Computed values

compound	symmetry	case	functional	calculated band gap [eV]
CdHgS2	I-42d	(110) surface, 6.2 Å film	HSE06 hybrid DFT	2.18